Calculated properties

| formula | symmetry | case | functional | formation energy [eV atom⁻¹] | observed |
|---|---|---|---|---|---|
| Sc3Mn4Al4 | Immm | - | r2SCAN meta-GGA | -0.2 | - |
| Ag4Ga3SbS8O32 | Cm, no. 8 | no spin | r2SCANh | -1.4 | - |
| Mo15Tl3Se19 | P21/m, no. 11 | - | r2SCAN meta-GGA | -0.6 | - |
| Ni2ThSi2 | P4/nmm, no. 129 | - | r2SCAN meta-GGA | -0.9 | - |
| AlNi2Ca | Pmma, no. 51 | - | r2SCAN meta-GGA | -0.3 | - |
| Sc4V23FeGe24 | C2 | - | DFT (PBEsol) | -0.5 | - |
| Na2BeSiO4 | Pca21 | - | r2SCAN meta-GGA | -2.7 | - |
| CrMgO4 | C2/m, no. 12 | - | HSE06 hybrid DFT | -1.9 | CrMgO4 (phase not stated): formation enthalpy -318.3 kcal/mol |